| crystal | symmetry | method | energy relative to the Pmmm structure [meV/atom] |
|---|---|---|---|
| CsPbI2Br perovskite | P4/mmm, #123 | PET-OMAD-S (machine-learned potential) | -11.53 |
| magnesium zinc oxide (Mg3ZnO4) | Cmmm, #65 | PET-OMAD-S+D3(BJ) (machine-learned potential) | 0.85 |